Simulation summary

compound, space group, system, theory, remark, result
orthorhombic titanium disilicide, No. 70, "Ir impurity, rich limits from the elemental reference phases or the onset of spontaneous vacancy formation, neglecting secondary compound phases", r²SCAN, this method missed its lab check; this route is in doubt, "Q (V_Ti mechanism, equilibrium, Ti-rich, from the most stable site) 8.34 eV; Q (V_Si mechanism, equilibrium, Ti-rich, from the most stable site) 1.70 eV; Q (V_Ti mechanism, equilibrium, Si-rich, from the most stable site) 6.13 eV; Q (V_Si mechanism, equilibrium, Si-rich, from the most stable site) 4.25 eV"
orthorhombic titanium monosilicide, No. 62, "Rh impurity, rich limits from the elemental reference phases or the onset of spontaneous vacancy formation, neglecting secondary compound phases", optB86b-vdW on r2SCAN geometries, the same calculation in r2SCAN missed its lab check, "Q (V_Ti mechanism, equilibrium, Ti-rich, from the most stable site) 7.92 eV; Q (V_Ti mechanism, equilibrium, Si-rich, from the most stable site) 4.44 eV"
cubic titanium monocarbide, No. 225, "Ir impurity, rich limits from the elemental reference phases or the onset of spontaneous vacancy formation, neglecting secondary compound phases", RPBE on r2SCAN geometries, the same calculation in r2SCAN missed its lab check, "Q (V_Ti mechanism, equilibrium, Ti-rich, from the most stable site) 9.65 eV; Q (V_C mechanism, equilibrium, Ti-rich, from the most stable site) 4.44 eV; Q (V_Ti mechanism, equilibrium, C-rich, from the most stable site) 9.15 eV; Q (V_C mechanism, equilibrium, C-rich, from the most stable site) 5.94 eV"
cubic RuTi, No. 221, "Sb impurity, rich limits from the elemental reference phases or the onset of spontaneous vacancy formation, neglecting secondary compound phases", RPBE on r2SCAN geometries, the same calculation in r2SCAN missed its lab check, "Q (V_Ti mechanism, equilibrium, Ru-rich, from the most stable site) 4.18 eV; Q (V_Ti mechanism, equilibrium, Ti-rich, from the most stable site) 6.10 eV"